DFT results

In2CuLiF8 (space group C2/m, no. 12) | rev-vdW-DF2 | enthalpy of mixing ΔH_mix from the C2/m end members CuInF4 and LiInF4: 9.312 meV atom⁻¹